Calculations on an As dangling bond (backed by three Ga) with added Cl near the interface of HfO2 on GaAs(110) (1.1 Å into the GaAs from interface 2, the lower (110) face of GaAs against HfO2) with HSE06 (remark: one site in one model; shallow levels aren't counted; a lower structure may be missing; the passivant doesn't stay bonded at the defect; the defect moves or rebonds away from this site; its depth differs with its charge) yield a q(E_F = E_VBM), GaAs of -1 e and a stable charge state at the CBM of GaAs of -2 e.